| Crystal | Space group | Case | Theory | Formation energy per atom [eV/atom] |
|---|---|---|---|---|
| Mo2W2S4Se3Te | Pm | (2,2) superlattice | rev-vdW-DF2 | -0.73 |